The etch step *Al + *OH + HCl(g) → *Al-Cl + H2O(g) (HCl turning OH into H2O; once the site has reacted with 1 HCl) on bare amorphous Al2O3 (at a site with one Al that starts bonded to O at 1.78, O at 1.79, O at 1.86, O at 1.89 and O at 1.90 Å, 1.11 nm² cell) was studied in r²SCAN+rVV10 (remark: one patch of a glass that a learned potential made), where its Al-Cl distance at the transition state (a bond that the reaction forms) equals 2.45 Å, its O-H distance at the transition state (a bond that the reaction forms) equals 1.24 Å, its chlorine–hydrogen separation in the transition state for the bond that breaks equals 1.53 angstrom, its transition-state O-Al bond length, shorter of the two bonds broken equals 1.84 angstrom, its O-Al distance at the TS (longer of the two bonds cleaved) equals 2.26 angstrom and its lower limit of the transition-state imaginary vibrational frequency equals 309 1/cm.